Task: estimate the ωB97M-V/SMD//B3LYP-D4 with 12 explicit outer waters and a learned potential's vibrations result for the aqueous conversion of [Ru(C3H3O4)(H2O)4]⁺ (octahedral, singlet, ligand bound by 2 carboxyl O, protonated at carboxyl O) to [Ru(C3H3O4)(H2O)5]⁺ (octahedral, singlet, ligand bound by 1 carboxyl O, protonated at carboxyl O) (balanced by liquid water; ligand, in any protonation state: malonate) (remark: not checked against measurements; unsure by about 10 kJ/mol).
Answer: Gibbs energy change under standard-state conditions at 25 °C 13.0 kJ/mol

Q: What does PBE0-D3(BJ)/SMD//B3LYP-D4 with no outer waters give for the aqueous conversion of [In(C3H7NO2)(OH)(H2O)4]²⁺ (octahedral, singlet, ligand bound by 1 carboxyl O, protonated at amine N) to [In(C3H7NO2)(OH)(H2O)5]²⁺ (pentagonal bipyramidal, singlet, ligand bound by 1 carboxyl O, protonated at amine N) (balanced by liquid water; ligand, in any protonation state: L-alaninate) (remark: not checked against measurements)?
A: The Gibbs energy change under standard-state conditions at 25 °C is 27.8 kJ/mol.

Q: What does PBE0-D3(BJ)/SMD//B3LYP-D4 with no outer waters give for the aqueous conversion of [Hf(C5HF6O2)(OH)3(H2O)] (distorted octahedral, singlet, ligand bound by 2 carbonyl O) to [Hf(C5HF6O2)(OH)3(H2O)2] (capped octahedral, singlet, ligand bound by 2 carbonyl O) (balanced by liquid water; ligand, in any protonation state: hexafluoroacetylacetonate) (remark: not checked against measurements)?
A: The Gibbs energy change under standard-state conditions at 25 °C is 22.1 kJ/mol.

Q: What does r2SCAN-D4/SMD//B3LYP-D4 with no outer waters give for the aqueous conversion of [Bi(C2H8N2)2(H2O)4]³⁺ (distorted dodecahedral, singlet, ligand bound by 4 amine N) to [Bi(C2H8N2)(C2H9N2)(OH)(H2O)2]³⁺ (pentagonal pyramidal, singlet, ligand bound by 3 amine N, protonated at amine N) (balanced by liquid water; ligand, in any protonation state: ethylenediamine) (remark: not checked against measurements)?
A: The Gibbs energy change under standard-state conditions at 25 °C is -10.8 kJ/mol.

Task: estimate the LC-ωPBE-D3(BJ)/SMD//B3LYP-D4 with no outer waters result for the aqueous conversion of [Hf(C2O4)3(H2O)2]²⁻ (square antiprismatic, singlet, ligand bound by 6 carboxyl O) to [Hf(C2O4)3(H2O)]²⁻ (capped octahedral, singlet, ligand bound by 6 carboxyl O) (balanced by liquid water; ligand, in any protonation state: oxalate) (remark: not checked against measurements).
Answer: Gibbs energy change under standard-state conditions at 25 °C 6.2 kJ/mol

Q: What does ωB97M-V/SMD//B3LYP-D4 with 12 explicit outer waters and a learned potential's vibrations give for the aqueous conversion of [Ga(C2H3O2)3(H2O)3] (octahedral, singlet, ligand bound by 3 carboxyl O) to [Ga(C2H3O2)3(H2O)2] (octahedral, singlet, ligand bound by 4 carboxyl O) (balanced by liquid water; ligand, in any protonation state: acetate) (remark: not checked against measurements; unsure by about 10 kJ/mol)?
A: The Gibbs energy change under standard-state conditions at 25 °C is 11.0 kJ/mol.

Task: estimate the LC-ωPBE-D3(BJ)/SMD//B3LYP-D4 with no outer waters result for the aqueous conversion of [Ce(HPO4)(H2PO4)(H2O)4] (distorted pentagonal bipyramidal, doublet, ligand bound by 3 phosphoryl O, protonated at phosphoryl O ×3) to [Ce(HPO4)(H2PO4)(H2O)7] (tricapped trigonal prismatic, doublet, ligand bound by 2 phosphoryl O, protonated at phosphoryl O ×3) (balanced by liquid water; ligand, in any protonation state: phosphate) (remark: not checked against measurements).
Answer: Gibbs energy change under standard-state conditions at 25 °C 30.6 kJ/mol

Q: What does ωB97M-V/SMD//B3LYP-D4 with 12 explicit outer waters and a learned potential's vibrations give for the aqueous conversion of [Ti(C6H4O2)2(OH)(H2O)]⁻ (octahedral, singlet, ligand bound by 4 phenolic O) to [Ti(C6H4O2)(C6H5O2)(OH)2(H2O)]⁻ (octahedral, singlet, ligand bound by 3 phenolic O, protonated at phenolic O) (balanced by liquid water; ligand, in any protonation state: catecholate) (remark: not checked against measurements; unsure by about 10 kJ/mol)?
A: The Gibbs energy change under standard-state conditions at 25 °C is 11.0 kJ/mol.

Task: estimate the ωB97M-V/SMD//B3LYP-D4 with 12 explicit outer waters and a learned potential's vibrations result for the aqueous conversion of [Zr(C3H6NO3)(OH)3(H2O)2] (capped octahedral, singlet, ligand bound by 1 amine N and 1 carboxyl O, protonated at alcohol O) to [Zr(C3H6NO3)(OH)3(H2O)2] (octahedral, singlet, ligand bound by 1 carboxyl O, protonated at alcohol O) (ligand, in any protonation state: L-serinate) (remark: not checked against measurements; unsure by about 10 kJ/mol).
Answer: Gibbs energy change under standard-state conditions at 25 °C 13.0 kJ/mol

Task: estimate the r2SCAN-D4/SMD//B3LYP-D4 with no outer waters result for the aqueous conversion of [In(C6H4O2)3]³⁻ (distorted octahedral, singlet, ligand bound by 6 phenolic O) to [In(C6H4O2)2(C6H5O2)(OH)]³⁻ (octahedral, singlet, ligand bound by 5 phenolic O, protonated at phenolic O) (balanced by liquid water; ligand, in any protonation state: catecholate) (remark: not checked against measurements).
Answer: Gibbs energy change under standard-state conditions at 25 °C 27.0 kJ/mol

Q: What does r2SCAN-D4/SMD//B3LYP-D4 with no outer waters give for the aqueous conversion of [Ga(C5H10NO2S)(H2O)4]²⁺ (octahedral, singlet, ligand bound by 1 amine N and 1 carboxyl O) to [Ga(C5H10NO2S)(H2O)3]²⁺ (octahedral, singlet, ligand bound by 1 amine N, 1 carboxyl O and 1 thioether S) (balanced by liquid water; ligand, in any protonation state: L-methioninate) (remark: not checked against measurements)?
A: The Gibbs energy change under standard-state conditions at 25 °C is 5.5 kJ/mol.

Q: What does LC-ωPBE-D3(BJ)/SMD//B3LYP-D4 with no outer waters give for the aqueous conversion of [VO(C6H5O7)(OH)(H2O)]⁻ (distorted octahedral, singlet, ligand bound by 1 alcohol O and 2 carboxyl O, protonated at carboxyl O) to [VO(C6H6O7)(OH)2]⁻ (trigonal bipyramidal, singlet, ligand bound by 1 alcohol O and 1 carboxyl O, protonated at carboxyl O ×2) (balanced by liquid water; ligand, in any protonation state: citrate) (remark: not checked against measurements)?
A: The Gibbs energy change under standard-state conditions at 25 °C is 4.0 kJ/mol.

Task: estimate the r2SCAN-D4/SMD//B3LYP-D4 with no outer waters result for the aqueous conversion of [Sc(SO4)(OH)(H2O)5] (pentagonal bipyramidal, singlet, ligand bound by 1 sulfuryl O) to [Sc(SO4)(OH)(H2O)4] (octahedral, singlet, ligand bound by 1 sulfuryl O) (balanced by liquid water; ligand, in any protonation state: sulfate) (remark: not checked against measurements).
Answer: Gibbs energy change under standard-state conditions at 25 °C -16.1 kJ/mol

Q: What does PBE0-D3(BJ)/SMD//B3LYP-D4 with no outer waters give for the aqueous conversion of [Sr(C4H4O6)(H2O)6] (dodecahedral, singlet, ligand bound by 2 carboxyl O, protonated at alcohol O ×2) to [Sr(C4H4O6)(H2O)5] (dodecahedral, singlet, ligand bound by 2 alcohol OH and 1 carboxyl O, protonated at coordinated alcohol O ×2) (balanced by liquid water; ligand, in any protonation state: L-tartrate) (remark: not checked against measurements)?
A: The Gibbs energy change under standard-state conditions at 25 °C is -7.3 kJ/mol.

Task: estimate the r2SCAN-D4/SMD//B3LYP-D4 with no outer waters result for the aqueous conversion of [Ti(C2H3O3)(OH)(H2O)4]²⁺ (octahedral, singlet, ligand bound by 1 alcohol O, protonated at carboxyl O) to [Ti(C2H3O3)(OH)(H2O)3]²⁺ (octahedral, singlet, ligand bound by 1 alcohol O and 1 carboxyl O, protonated at carboxyl O) (balanced by liquid water; ligand, in any protonation state: glycolate) (remark: not checked against measurements).
Answer: Gibbs energy change under standard-state conditions at 25 °C 2.9 kJ/mol

Task: estimate the PBE0-D3(BJ)/SMD//B3LYP-D4 with no outer waters result for the aqueous conversion of [Cu(H2O2)(O2)(H2O)4]⁺ (octahedral, triplet, ligand bound by 1 O and 1 OH, protonated at O and coordinated O) to [Cu(H2O2)(O2)(H2O)3]⁺ (octahedral, singlet, ligand bound by 2 O and 1 OH, protonated at O and coordinated O) (balanced by liquid water; ligand, in any protonation state: peroxide) (remark: not checked against measurements; a ligand is largely a radical, so the oxidation state is only formal).
Answer: Gibbs energy change under standard-state conditions at 25 °C 80.5 kJ/mol

Q: What does ωB97M-V/SMD//B3LYP-D4 with no outer waters give for the aqueous conversion of [Ga(C5H8NO2)(H2O)4]²⁺ (octahedral, singlet, ligand bound by 1 amine N and 1 carboxyl O) to [Ga(C5H9NO2)(OH)(H2O)3]²⁺ (trigonal bipyramidal, singlet, ligand bound by 1 carboxyl O, protonated at amine N) (balanced by liquid water; ligand, in any protonation state: L-prolinate) (remark: not checked against measurements)?
A: The Gibbs energy change under standard-state conditions at 25 °C is 16.5 kJ/mol.

Task: estimate the LC-ωPBE-D3(BJ)/SMD//B3LYP-D4 with no outer waters result for the aqueous conversion of [Ca(C2H7O7P2)(H2O)5]⁺ (distorted pentagonal bipyramidal, singlet, ligand bound by 2 phosphoryl O, protonated at alcohol O and phosphoryl O ×3) to [Ca(C2H7O7P2)(H2O)6]⁺ (capped trigonal prismatic, singlet, ligand bound by 1 phosphoryl O, protonated at alcohol O and phosphoryl O ×3) (balanced by liquid water; ligand, in any protonation state: 1-hydroxyethane-1,1-diphosphonate) (remark: not checked against measurements).
Answer: Gibbs energy change under standard-state conditions at 25 °C 14.8 kJ/mol

Q: What does PBE0-D3(BJ)/SMD//B3LYP-D4 with no outer waters give for the aqueous conversion of [Ir(C3H2O4)(H2O)4]⁺ (octahedral, singlet, ligand bound by 2 carboxyl O) to [Ir(C3H3O4)(OH)(H2O)4]⁺ (octahedral, singlet, ligand bound by 1 carboxyl O, protonated at carboxyl O) (balanced by liquid water; ligand, in any protonation state: malonate) (remark: not checked against measurements)?
A: The Gibbs energy change under standard-state conditions at 25 °C is 28.0 kJ/mol.

Q: What does ωB97M-V/SMD//B3LYP-D4 with no outer waters give for the aqueous conversion of [Ti(NO3)(H2O)5]²⁺ (pentagonal bipyramidal, doublet, ligand bound by 2 O) to [Ti(NO3)(H2O)7]²⁺ (square antiprismatic, doublet, ligand bound by 1 O) (balanced by liquid water; ligand, in any protonation state: nitrate) (remark: not checked against measurements)?
A: The Gibbs energy change under standard-state conditions at 25 °C is 40.2 kJ/mol.

Q: What does ωB97M-V/SMD//B3LYP-D4 with 12 explicit outer waters and a learned potential's vibrations give for the aqueous conversion of [Al(C2H4NO2)(H2O)4]²⁺ (octahedral, singlet, ligand bound by 1 amine N and 1 carboxyl O) to [Al(C2H5NO2)(OH)(H2O)4]²⁺ (octahedral, singlet, ligand bound by 1 carboxyl O, protonated at amine N) (balanced by liquid water; ligand, in any protonation state: glycinate) (remark: not checked against measurements; unsure by about 10 kJ/mol)?
A: The Gibbs energy change under standard-state conditions at 25 °C is 12.0 kJ/mol.

Task: estimate the ωB97M-V/SMD//B3LYP-D4 with no outer waters result for the aqueous conversion of [Ce(H2PO4)2(H2O)6]⁺ (square antiprismatic, doublet, ligand bound by 2 phosphoryl O, protonated at phosphoryl O ×4) to [Ce(H2PO4)2(H2O)5]⁺ (capped trigonal prismatic, doublet, ligand bound by 2 phosphoryl O, protonated at phosphoryl O ×4) (balanced by liquid water; ligand, in any protonation state: phosphate) (remark: not checked against measurements).
Answer: Gibbs energy change under standard-state conditions at 25 °C 12.0 kJ/mol

Task: estimate the PBE0-D3(BJ)/SMD//B3LYP-D4 with no outer waters result for the aqueous conversion of [Au(C2H3N3)2(H2O)2]³⁺ (square planar, singlet, ligand bound by 2 ring N, protonated at ring N ×2) to [Au(C2H3N3)(C2H4N3)(OH)(H2O)]³⁺ (square planar, singlet, ligand bound by 2 ring N, protonated at ring N ×3) (balanced by liquid water; ligand, in any protonation state: 1,2,4-triazole) (remark: not checked against measurements).
Answer: Gibbs energy change under standard-state conditions at 25 °C -1.8 kJ/mol

Task: estimate the ωB97M-V/SMD//B3LYP-D4 with no outer waters result for the aqueous conversion of [Ge(C3H2O4)2(OH)(H2O)]⁻ (octahedral, singlet, ligand bound by 4 carboxyl O) to [Ge(C3H2O4)(C3H3O4)(OH)2]⁻ (trigonal bipyramidal, singlet, ligand bound by 3 carboxyl O, protonated at carboxyl O) (balanced by liquid water; ligand, in any protonation state: malonate) (remark: not checked against measurements).
Answer: Gibbs energy change under standard-state conditions at 25 °C 7.5 kJ/mol

Q: What does PBE0-D3(BJ)/SMD//B3LYP-D4 with no outer waters give for the aqueous conversion of [Mn(CH2N5)(OH)(H2O)4] (distorted octahedral, sextet, ligand bound by 1 ring N) to [Mn(CH2N5)(OH)(H2O)2] (tetrahedral, sextet, ligand bound by 1 ring N) (balanced by liquid water; ligand, in any protonation state: 5-aminotetrazolate) (remark: not checked against measurements)?
A: The Gibbs energy change under standard-state conditions at 25 °C is -4.6 kJ/mol.

Q: What does r2SCAN-D4/SMD//B3LYP-D4 with no outer waters give for the aqueous conversion of [Hf(C4H3O6)(H2O)5]⁺ (dodecahedral, singlet, ligand bound by 1 alcohol O and 2 carboxyl O, protonated at alcohol O) to [Hf(C4H4O6)(OH)(H2O)4]⁺ (pentagonal bipyramidal, singlet, ligand bound by 1 alcohol O and 1 carboxyl O, protonated at alcohol O and carboxyl O) (balanced by liquid water; ligand, in any protonation state: L-tartrate) (remark: not checked against measurements)?
A: The Gibbs energy change under standard-state conditions at 25 °C is 4.5 kJ/mol.

Task: estimate the r2SCAN-D4/SMD//B3LYP-D4 with no outer waters result for the formation of trigonal-bipyramidal [GaBr2(H2O)3]⁺(aq) from octahedral [GaBr2(H2O)4]⁺(aq) (both singlets) (H₂O(l) used to balance the equation) (remark: not checked against measurements).
Answer: Gibbs energy change under standard-state conditions at 25 °C 8.3 kJ/mol

Task: estimate the ωB97M-V/SMD//B3LYP-D4 with no outer waters result for the aqueous conversion of [Ca(C2HO4)(H2O)6]⁺ (dodecahedral, singlet, ligand bound by 2 carboxyl O, protonated at carboxyl O) to [Ca(C2HO4)(H2O)7]⁺ (dodecahedral, singlet, ligand bound by 1 carboxyl O, protonated at carboxyl O) (balanced by liquid water; ligand, in any protonation state: oxalate) (remark: not checked against measurements).
Answer: Gibbs energy change under standard-state conditions at 25 °C 12.9 kJ/mol

Q: What does LC-ωPBE-D3(BJ)/SMD//B3LYP-D4 with no outer waters give for the aqueous conversion of [Ce(C3H6NO2)(H2O)7]²⁺ (capped square antiprismatic, doublet, ligand bound by 1 amine N and 1 carboxyl O) to [Ce(C3H6NO2)(H2O)7]²⁺ (dodecahedral, doublet, ligand bound by 1 carboxyl O) (ligand, in any protonation state: L-alaninate) (remark: not checked against measurements)?
A: The Gibbs energy change under standard-state conditions at 25 °C is 13.7 kJ/mol.

Q: What does PBE0-D3(BJ)/SMD//B3LYP-D4 with no outer waters give for the aqueous conversion of [Zr(HPO4)2(OH)(H2O)2]⁻ (pentagonal bipyramidal, singlet, ligand bound by 4 phosphoryl O, protonated at phosphoryl O ×2) to [Zr(HPO4)2(OH)(H2O)3]⁻ (pentagonal bipyramidal, singlet, ligand bound by 3 phosphoryl O, protonated at phosphoryl O ×2) (balanced by liquid water; ligand, in any protonation state: phosphate) (remark: not checked against measurements)?
A: The Gibbs energy change under standard-state conditions at 25 °C is 3.7 kJ/mol.

Q: What does r2SCAN-D4/SMD//B3LYP-D4 with no outer waters give for the aqueous conversion of [Hf(C6H5O3)(OH)3(H2O)] (distorted octahedral, singlet, ligand bound by 1 carbonyl O and 1 phenolic O) to [Hf(C6H5O3)(OH)3(H2O)2] (pentagonal bipyramidal, singlet, ligand bound by 1 carbonyl O and 1 phenolic O) (balanced by liquid water; ligand, in any protonation state: maltolate) (remark: not checked against measurements)?
A: The Gibbs energy change under standard-state conditions at 25 °C is 23.1 kJ/mol.

Task: estimate the ωB97M-V/SMD//B3LYP-D4 with no outer waters result for the aqueous conversion of [Hf(C6H8N3O2)(OH)3(H2O)] (capped octahedral, singlet, ligand bound by 1 amine N, 1 carboxyl O and 1 ring N, protonated at ring N) to [Hf(C6H8N3O2)(OH)3] (octahedral, singlet, ligand bound by 1 amine N, 1 carboxyl O and 1 ring N, protonated at ring N) (balanced by liquid water; ligand, in any protonation state: L-histidinate) (remark: not checked against measurements).
Answer: Gibbs energy change under standard-state conditions at 25 °C -18.7 kJ/mol